Simulation summary

Formula  Space group  System  Method  Remark  Result
dry ice (carbon dioxide)  -  under uniaxial strain of +3% in the [110] direction, other dimensions fixed  HSE06+D3  -  avg. NN distance rNN 1.162 angstrom; shortest O–neighbor distance in the first coordination shell 1.162 angstrom; largest O–ligand distance in the first coordination shell 1.162 angstrom
CrRu₂Pt₆  C2/m, No. 12  -  LDA  not the ground state  near-Fermi-level density of states (DOS, window half-width ≈ 0.2 eV) 1.265 states/eV per atom; spin polarization around the Fermi energy 9.53 %; highest spin moment of any atom 1.391 Bohr magnetons